First-principles data

Li4ZnCd3As4 (P-43m), neutral As vacancy, 24-atom cell
functional: DFT-LDA
calculated E<sub>LUMO</sub> − E<sub>HOMO</sub>: 0.000 eV

SSe<sub>5</sub>Sn<sub>3</sub> (P3m1, No. 156), arsenic on the selenium site (As<sub>Se</sub>) (site 5 of 5), site fraction 1/20
functional: DFT-LDA
calculated E<sub>LUMO</sub> − E<sub>HOMO</sub>: 0.000 eV

InSb<sub>3</sub>Se<sub>6</sub> (Cm, No. 8), neutral selenium vacancy (V<sub>Se</sub>) (site 5 of 6), 30-atom supercell
functional: PBE+D3(BJ)
calculated E<sub>LUMO</sub> − E<sub>HOMO</sub>: 0.181 eV

NbP (I41md), Hf substituting for Nb, 1 in 18
functional: PW91
calculated E<sub>LUMO</sub> − E<sub>HOMO</sub>: 0.000 eV

WMoSe<sub>4</sub> (tungsten molybdenum selenide) (P-6m2, No. 187), nitrogen on the selenium site (N<sub>Se</sub>) (next to 3 Mo), site fraction 1/16
functional: DFT (PBE)
remark: doubtful: the moment doesn't fit the electron count, so bands are partly filled on this k-mesh
calculated E<sub>LUMO</sub> − E<sub>HOMO</sub>: 0.000 eV

Ge<sub>2</sub>SSe (R3m, No. 160), copper on the germanium site (Cu<sub>Ge</sub>) (site 1 of 2), doped with 25% copper
functional: DFT-LDA
calculated E<sub>LUMO</sub> − E<sub>HOMO</sub>: 0.000 eV

RuGe (ruthenium germanide) (Pm-3m, No. 221), neutral germanium vacancy (V<sub>Ge</sub>), 32-atom supercell
functional: DFT (PBE)
calculated E<sub>LUMO</sub> − E<sub>HOMO</sub>: 0.000 eV

Pb<sub>8</sub>SSe<sub>3</sub>Te<sub>4</sub> (C2/m, No. 12), neutral tellurium vacancy (V<sub>Te</sub>) (site 1 of 2), 32-atom supercell
functional: DFT (PBEsol)
calculated E<sub>LUMO</sub> − E<sub>HOMO</sub>: 0.015 eV

copper chromium disulfide (R3m, No. 160), nickel on the copper site (Ni<sub>Cu</sub>), site fraction 1/7
functional: DFT (PBEsol)
calculated E<sub>LUMO</sub> − E<sub>HOMO</sub>: 0.000 eV

Cd₄SSeTe₂ (R3m), neutral S on the Se site, simulation box of 32 atoms
functional: PBE+D4
calculated E<sub>LUMO</sub> − E<sub>HOMO</sub>: 0.051 eV

In<sub>3</sub>P<sub>2</sub>Sb (P3m1, No. 156), neutral phosphorus-on-antimony antisite defect (P<sub>Sb</sub>), 24-atom supercell
functional: DFT (PBEsol)
calculated E<sub>LUMO</sub> − E<sub>HOMO</sub>: 0.000 eV

Si4Ge3Sn (Pm), Bi substituting for Ge (next to 2 Ge and 2 Si), 16.7% Bi
functional: r2SCAN meta-GGA
calculated E<sub>LUMO</sub> − E<sub>HOMO</sub>: 0.000 eV